DFT results

When SnCdSeTe (Pm) (on the lattice of SnZnSeTe) is calculated with optB88-vdW, the average DOS within approximately ±0.2 eV of the Fermi level is 0.156 states/eV per atom and the ⟨v<sub>F</sub>⟩ is 4.441 10⁵ m/s.